Sc2Rh5BeB2 in P4/mbm
functional: r2SCAN meta-GGA
shear modulus: 98 GPa
Young's modulus: 254 GPa

Zr2TiC3 in P-3m1
functional: r2SCAN meta-GGA
shear modulus: 171.9 GPa
Young's modulus: 415 GPa

rock-salt YBi
functional: r²SCAN+rVV10
shear modulus: 37 GPa
Young's modulus: 92 GPa

ZnNi2O3(O2) in C2/m
functional: r2SCAN meta-GGA
shear modulus: 31 GPa
Young's modulus: 84 GPa

clinopyroxene CaCoSi2O6
functional: r²SCAN+U
shear modulus: 64 GPa
Young's modulus: 163 GPa

HfTi5N5 in C2/m
functional: r2SCAN meta-GGA
shear modulus: 142 GPa
Young's modulus: 358 GPa

Mg2Ti5C3 in R-3m
functional: GGA-PBEsol
shear modulus: 43 GPa
Young's modulus: 115 GPa

SrSiN2 in P21/c
functional: r²SCAN+rVV10
shear modulus: 39 GPa
Young's modulus: 104 GPa

MgBeS2 in I-42d
functional: r2SCAN meta-GGA
shear modulus: 36 GPa
Young's modulus: 93 GPa

Sr3RhSn3 in Imm2
functional: r2SCAN meta-GGA
shear modulus: 19 GPa
Young's modulus: 49 GPa

Sm2Co2Ga in Immm
functional: GGA-PBEsol
shear modulus: 30 GPa
Young's modulus: 83 GPa

ZnAlSbTe in R3m
functional: r²SCAN+rVV10
shear modulus: 29 GPa
Young's modulus: 73.5 GPa